MACE-MPA-0+D3(BJ) (machine-learned potential) run on HfO9Pb3Ti2 [Cm, monoclinic] finished: shear modulus (Hill average) = 30.10 GPa, Young's modulus (Hill average) = 82.00 GPa, Poisson's ratio (Hill average) = 0.362, longitudinal speed of sound in a polycrystal = 4.012 km/s, transverse speed of sound in a polycrystal = 1.865 km/s, elastic Debye temperature = 263.9 K
MACE-MPA-0 (machine-learned potential) run on I2Sr [Fm-3m, cubic] finished: shear modulus (Hill average) = 4.58 GPa, Young's modulus (Hill average) = 12.94 GPa, elastic constant C11 = 52.44 GPa, elastic constant C12 = 10.49 GPa, elastic constant C44 = 0.35 GPa, Poisson's ratio (Hill average) = 0.412